crystal	space group	system	functional	result
Ga$_{3}$SnSr$_{2}$Zn$_{4}$	P-4m2	under biaxial strain of +2.4% in the (110) plane, other dimensions fixed	r2SCAN meta-GGA	average nearest-neighbor distance 2.780 Å; minimum distance from Sr to its nearest neighbors 3.364 Å; longest Sr–neighbour distance in the first coordination sphere 3.677 Å
C9H8BrNS	P-1	-	HSE06+D3	average nearest-neighbor distance 1.211 Å; minimum distance from Br to its nearest neighbors 1.871 Å; longest Br–neighbour distance in the first coordination sphere 1.871 Å
CuInSb	I4mm	in the unit cell of AgInSb	r2SCAN meta-GGA	average nearest-neighbor distance 2.855 Å; ⟨d$_{NN}$⟩ (Cu site, 12-fold coordination) 2.988 Å
Ca$_{4}$O$_{6}$Ru	R-3c	-2.4% strain along [0001], no Poisson relaxation	r2SCAN meta-GGA	average nearest-neighbor distance 2.131 Å; minimum distance from O to its nearest neighbors 2.008 Å; longest O–neighbour distance in the first coordination sphere 2.008 Å